1. hexagonal La$_{2}$O$_{3}$ (space group P$\bar{3}$m1, #164): BLYP (remark: doubtful) CBM effective mass 1.47 m_e
2. monoclinic C$_{6}$H$_{9}$TlF$_{3}$NO (space group P2$_{1}$/c, #14): LDA (remark: doubtful) CBM effective mass 5.49 m_e
3. monoclinic ordered Cd$_{0.8}$Hg$_{0.2}$S$_{0.2}$Te$_{0.8}$ (space group Cm, #8): GLLB-SC CBM effective mass 0.06 m_e
4. monoclinic Cs$_{3}$Tl$_{2}$GaO$_{6}$ (space group C2/m, #12), +1.5% biaxial strain parallel to (010): r2SCAN CBM effective mass 0.31 m_e
5. Pb2Ti4O9F2 (space group C2/m), -2% biaxial strain in the (010) plane: GLLB-SC CBM effective mass 2.04 m_e
6. rhombohedral ordered Cd$_{0.2}$Hg$_{0.4}$Zn$_{0.4}$S (space group R3m, #160), pressure: 4 GPa: HSE06 CBM effective mass 0.15 m_e
7. rhombohedral GeTeF$_{6}$ (space group R$\bar{3}$, #148), pressure: 5 GPa: mTASK CBM effective mass 0.84 m_e
8. PbSb2O6 (space group P-31m), -3% biaxial strain in the (0001) plane: PBEsol CBM effective mass 0.37 m_e
9. trigonal LiCaLuF$_{6}$ (space group P3, #143), uniaxial [1$\bar{1}$00] strain of +1.6%: PBEsol (remark: doubtful: the differences between the cells may be largely numerical noise or rounding) CBM effective mass 0.56 m_e
10. Sr4MgO5 (space group I4/mmm): PBEsol CBM effective mass 0.57 m_e
11. monoclinic Ag$_{3}$P$_{11}$ (space group Cm, #8), pressure: 4.5 GPa: LDA CBM effective mass 0.45 m_e
12. monoclinic K$_{2}$PdHg$_{2}$Cl$_{8}$ (space group C2/m, #12), -1.5% biaxial strain parallel to (100): PBEsol (remark: doubtful) CBM effective mass 1.46 m_e
13. cubic ordered Cs$_{0.75}$Na$_{0.25}$NbO$_{3}$ (space group Im$\bar{3}$m, #229): HSE06 CBM effective mass 0.41 m_e
14. triclinic ordered Sr$_{0.5}$Ca$_{1.5}$Si$_{0.5}$Ge$_{0.5}$ (space group P1, #1): r2SCAN CBM effective mass 0.25 m_e
15. orthorhombic TiSn$_{3}$O$_{8}$ (space group Immm, #71), +1% biaxial strain parallel to (001): r2SCAN (remark: doubtful) CBM effective mass 1.18 m_e
16. monoclinic C$_{6}$H$_{14}$N$_{2}$ (space group P2$_{1}$/c, #14), +2.25% biaxial strain parallel to (001): r2SCAN+D3(BJ) CBM effective mass 1.38 m_e
17. orthorhombic SrCaZnP$_{2}$ (space group Cmc2$_{1}$, #36): HLE17 CBM effective mass 0.39 m_e
18. monoclinic C$_{4}$H$_{9}$NO$_{4}$Se (space group Pc, #7): HSE06+D3(BJ) (remark: doubtful: the cell isn't fully relaxed) CBM effective mass 2.42 m_e
19. rhombohedral Mg$_{2}$GaVO$_{6}$ (space group R3, #146): r2SCAN CBM effective mass 1.47 m_e
20. tetragonal K$_{2}$SF$_{2}$Cl$_{4}$ (space group I4/mmm, #139), fixed K$_{2}$SeF$_{2}$Cl$_{4}$ cell: r2SCAN (remark: doubtful) CBM effective mass 0.88 m_e
21. LiTaRuSi (space group F-43m): LDA CBM effective mass 0.33 m_e
22. tetragonal VPO$_{5}$ (space group P4$_{2}$/mbc, #135), uniaxial [001] strain of +2%: PBEsol CBM effective mass 2.57 m_e
23. trigonal ordered CuCNTe$_{0.5}$Se$_{0.5}$ (space group P3m1, #156): PBEsol CBM effective mass 0.41 m_e
24. orthorhombic CFN (space group Imm2, #44), pressure: 3 GPa: HSE06+D3 CBM effective mass 0.79 m_e